Calculated properties

gas-phase reaction cyclo[C(CH3)CH2CH2CH2CH2CH] → cyclo[C(CH3)CHCH2CH2CH2CH] + H
functional: ωB97M-V//PBE0-D3(BJ)
remark: not checked against measurements
ΔH_r(T = 298 K): 355.6 kJ mol⁻¹

substitutional Be on the In site in freestanding InSe monolayer
functional: HSE
remark: such values missed their lab check
(+/0) defect level above the top of the valence band: 0.97 eV
donor ionization energy (+/0): 1.29 eV
ε(+1/0) − E_vac: -5.46 eV
acceptor ionization energy (0/-): 1.20 eV
(0/-) defect level below the bottom of the conduction band: 1.07 eV
ε(0/-1) − E_vac: -5.24 eV